Simulation summary

With DFT (r2SCAN), we obtain for substitutional Ti on Al sites at the IrAl(110)/O-terminated α-quartz SiO2(0001) coincidence interface (energetically preferred site, 1.27 nm² of interface per solute atom, 10:6 surface cells matched at 0°, mismatch strain of 1.4% and -0.6% taken up by SiO2) (remark: an idealized interface, with no sites tried inside the SiO2; the partner has distorted; the host has moments that may be an artifact) a minimum Ti-O distance from the solute of 1.82 angstrom, a Bader charge on the Ti solute atom of 1.97 e and a Voronoi volume of the Ti solute of 12.8 Å³.